Computed values

At the r²SCAN+rVV10 level, K2TlCeSe4 (P2/m) shows an average QTAIM charge of K of 0.80 e, an average QTAIM charge of Tl of 0.79 e, an average QTAIM charge of Ce of 1.86 e and an average QTAIM charge of Se of -1.06 e.
At the r2SCAN meta-GGA level, Ca2InSi (Amm2) shows an average QTAIM charge of Ca of 1.37 e, an average QTAIM charge of In of -1.13 e and an average QTAIM charge of Si of -1.61 e.
According to r2SCAN meta-GGA, SrFePdP (P4/nmm) has an average QTAIM charge of Sr of 1.39 e, an average QTAIM charge of Fe of 0.49 e, an average QTAIM charge of Pd of -0.60 e and an average QTAIM charge of P of -1.28 e.
At the r²SCAN+rVV10 level, CO2 (R-3c) shows an average QTAIM charge of C of 2.39 e and an average QTAIM charge of O of -1.19 e.
At the r²SCAN+rVV10 level, LiBaYCl6 (P-31c) shows an average QTAIM charge of Li of 0.92 e, an average QTAIM charge of Ba of 1.65 e, an average QTAIM charge of Y of 2.19 e and an average QTAIM charge of Cl of -0.79 e.
At the r2SCAN meta-GGA level, Sr3ZrSi2O9 (P21/c) shows an average QTAIM charge of Sr of 1.65 e, an average QTAIM charge of Zr of 2.68 e, an average QTAIM charge of Si of 3.31 e and an average QTAIM charge of O of -1.58 e.
According to r2SCAN meta-GGA, Mn2RhPd9 (P4/mmm) has an average QTAIM charge of Mn of 0.96 e, an average QTAIM charge of Rh of 0.13 e and an average QTAIM charge of Pd of -0.23 e.
At the r2SCAN meta-GGA level, CrNi4 (I4/m) shows an average QTAIM charge of Cr of 0.85 e and an average QTAIM charge of Ni of -0.21 e.
According to r2SCAN meta-GGA, Ca2IrPtSn4 (Amm2) has an average QTAIM charge of Ca of 1.39 e, an average QTAIM charge of Ir of -1.55 e, an average QTAIM charge of Pt of -1.54 e and an average QTAIM charge of Sn of 0.08 e.
At the r2SCAN meta-GGA level, CaNi2AsN (Cmcm) shows an average QTAIM charge of Ca of 1.44 e, an average QTAIM charge of Ni of 0.26 e, an average QTAIM charge of As of -0.57 e and an average QTAIM charge of N of -1.39 e.
At the r2SCAN meta-GGA level, CaYAuSn (F-43m) shows an average QTAIM charge of Ca of 1.37 e, an average QTAIM charge of Y of 1.65 e, an average QTAIM charge of Au of -1.46 e and an average QTAIM charge of Sn of -1.56 e.
According to r2SCAN meta-GGA, YRuAl (Pbcm) has an average QTAIM charge of Y of 1.58 e, an average QTAIM charge of Ru of -2.84 e and an average QTAIM charge of Al of 1.27 e.